According to HSE, Sc2Se3 (space group Fddd) has a calculated minimum vertical gap between the valence and conduction bands of 1.38 eV. Experimentally, it has a band gap of 2.13 eV.
According to diffusion Monte Carlo on cohesion (with LDA's fixed nodes), TeO3 (space group R-3c) has a DMC cohesive energy of 3.22 eV/atom.